Compound; Space group; Case; Functional; Remark; Result
α-quartz SiO2(0001) with 9.7 geminal silanols per nm²; -; etch step (*O)2SiF2 + CH3F(g) → (*O)SiF3 + *OCH3 (CH3F breaking the Si-O back bond), 1.44 nm² cell; r2SCAN+rVV10; -; "newly formed Si–F bond distance in the product state 1.58 angstrom; newly formed O–C bond distance in the product state 1.43 angstrom"
Ru segregated at the Σ9 (221)[1-10] symmetric tilt grain boundary in bcc Mo; -; most open Mo substitutional site, solute coverage 1/0.89 nm⁻²; r²SCAN; this method missed its lab check; ΔE_seg (bulk Mo substitutional reference, negative = exothermic segregation) -0.30 eV
cyclo[C(C(CH)(CH3))CHCHC(CH3)CHCH]* + O* → cyclo[C(C(C)(CH3))CHCHC(CH3)CHCH]* + OH* on Ru(0001); -; -; harmonic transition-state theory on rev-vdW-DF2; this method missed its lab check on barriers; "log10 of the forward rate constant in site⁻¹ s⁻¹ at 200 °C and unit coverages -1.5; log10 of the forward rate constant in site⁻¹ s⁻¹ at 300 °C and unit coverages 1.1; log10 of the forward rate constant in site⁻¹ s⁻¹ at 400 °C and unit coverages 3.0; log10(k_rev/s⁻¹) at 300 °C, per site at unit coverages 5.0"
non-crystalline InGaZnO4; -; "Ga atom (neighbours O at 1.83, 1.84, 1.89 and 1.94 Å; nearest metal Ga at 2.95 Å; 4.51 Å from the defect) at an O vacancy (charge +1; the missing O was bonded to 2 In and 1 Zn; nearest metals In at 1.9 Å, In at 2.2 Å, Zn at 2.5 Å, Ga at 3.4 Å and Ga at 3.6 Å)"; HSE06 on r2SCAN geometries; "not checked against measurements; a learned potential made the glass; this method's Ga and In couplings were 30 to 70% too small in two measured radicals; the isotropic part lacks core polarization; this form is never the stable one in HSE06"; "⁶⁹Ga isotropic hyperfine coupling constant 44.7 MHz; ⁶⁹Ga hyperfine tensor eigenvalue closest to zero 40.1 MHz; principal ⁶⁹Ga HFCC (middle in magnitude) 40.5 MHz; largest-magnitude ⁶⁹Ga A-tensor principal component 53.5 MHz"
cubic BP; -; Zr replacing B; HSE06; this method missed its lab check on levels; zero-phonon line energy E_ZPL for capture of a hole by the defect with charge 0 1.65 eV
GeH2-adsorbed hydroxylated α-Al2O3 (0001) surface, 15.3 bridging OH groups/nm²; -; undissociated, 0.73 molecules/nm²; r2SCAN+rVV10; -; "distortion energy of the surface on adsorption 0.25 eV; energy cost of distorting the adsorbate from its free geometry to its adsorbed geometry 0.00 eV; interaction energy of the strained adsorbate and surface in the distortion/interaction analysis -1.90 eV; E_ads,nl (nonlocal dispersion part of the adsorption energy) -0.21 eV; ΔZPE of adsorption 0.11 eV; highest harmonic wavenumber of the adsorbate 1836 cm⁻¹"
SiBrCl2 on Si-terminated Mo3Si(110); -; -; rev-vdW-DF2; -; "shortest Si–Mo bond length between adsorbate and surface 2.49 angstrom; shortest Br–Mo bond length between adsorbate and surface 2.76 angstrom; d(Cl–Si) in the adsorbate 2.10 angstrom; d(Si–Br) in the adsorbate 2.46 angstrom"
ZrCuSi; Pnma, #62; relaxed using the r2SCAN functional, b the shortest axis and c the longest; r2SCAN + SOC + Boltzmann transport with a constant mean free path; the same calculation in r2SCAN missed its lab check; "apparent carrier concentration from the magnitude of the mean Hall coefficient at 295 K 2.13 ×10²² cm⁻³; Hall mobility per nm of mean free path at 295 K 1.50 cm2/V·s"
a 6-atom Co cluster on graphene; -; unreacted with the surface; PBEsol; the same calculation in r2SCAN+rVV10 missed its lab check; energy of the heaped or upright form less the flat-lying form -2.36 eV
gas-phase abstraction from TiI4 by CH3 to form TiI3 and CH3I; -; -; PBE0-D3(BJ)//ωB97X-D3(BJ); the same calculation in ωB97M-V missed its lab check on activation energies; activation enthalpy at 298 K relative to the separated reactants on the doublet surface 20.4 kJ mol⁻¹
amorphous HfO2 with 6.7 OH per nm²; -; reaction FC6H4NH2 → FC6H4NH2* (which only swaps a proton with the surface), 1.19 nm² cell; r2SCAN+rVV10; "one patch of a glass that a learned potential made; the saddle may be that of another motion"; "net Bader charge of the reacting Hf atom at the TS 2.73 e; net Bader charge of the reacting O atom at the TS -1.23 e; net Bader charge of the reacting N atom at the TS -1.28 e; net Bader charge of the reacting H atom at the TS 0.61 e"
In-Ga-Zn-O in the amorphous phase, cation composition In:Ga:Zn = 5:1:3; -; -; HSE06; "a learned potential made the glass; this method's gaps are too narrow, to judge by measurements; larger cells give narrower gaps"; theoretical Eg (incl. band tails) 2.14 eV